DFT results

Within r2SCAN, Cl substituting for Si at the metastable form of the coincidence interface of Si-terminated NiSi2(111) with O-terminated α-quartz SiO2(0001) (substituting for Si 1.3 Å from the interface plane, one solute atom per 0.88 nm², matched at 7:4 surface cells, rotated by 19.1°, SiO2 strained by 2.4% and 2.4%) (remark: not checked against measurements; an idealized interface, with no sites tried inside the SiO2; the partner has distorted; the clean interface may be only metastable; the solute relaxes over 1 Å off that site) is found to have an energy change on moving the solute from a substitutional site in bulk NiSi2 to the segregation site of -2.00 eV.
S substituting for Si at the Σ3 (111)[1-10] symmetric tilt grain boundary in fluorite NiSi2 (substituting on the most open Si site, one solute atom per 0.88 nm²) was studied in r2SCAN (remark: not checked against measurements), where its energy change on moving the solute from a substitutional site in bulk NiSi2 to the segregation site equals -1.68 eV.
Within RPBE, Ni substituting for Si at the coincidence interface of Si-terminated NiSi2(111) with Ti-terminated TiN(111) (antisite coverage of 1 per 0.88 nm², lattice matching 7:12 (surface cells), θ = 10.9°, ε(TiN) = -2.8%, -2.8%) (remark: not checked against measurements; an idealized interface, with no sites tried inside the TiN) is found to have an E_seg,min (from a substitutional site in bulk NiSi2, negative if bound) of 0.12 eV.